Simulation summary

Task: estimate the DFT-r2SCAN result for PtRhO2 in R-3m.
Answer: energy of formation -0.72 eV/atom

Task: estimate the DFT-PBEsol result for rhombohedral Bi₂Pb₂Ca in R3̄m.
Answer: density 8.65 g/cm³, energy above competing phases 80 meV/atom and states at Fermi level 0.12 per eV per atom

Task: estimate the r2SCAN+rVV10 result for orthorhombic Pd₄La₃Ge₄ in Immm.
Answer: shear modulus 33 GPa and Young's modulus 90 GPa

Task: estimate the DFT-r2SCAN result for orthorhombic SnPtCa in Pnma.
Answer: computed band gap 0.00 eV

Q: What does DFT-HSE06 give for tetragonal GeMo₂O₆ in P4₂/mnm?
A: The computed least direct gap is 1.00 eV.

Q: What does DFT-r2SCAN give for the (311) surface of TiTa3Si2 in Cmmm?
A: The surface energy is 2.66 J/m2.

Q: What does DFT-r2SCAN give for the (10-11) surface of Hf3Nb2Si3 in P63/mcm?
A: The surface energy is 2.37 J/m2.

Q: What does r2SCANh give for Ag15Pd2Ir15S32 in R-3m?
A: The computed band gap is 1.05 eV.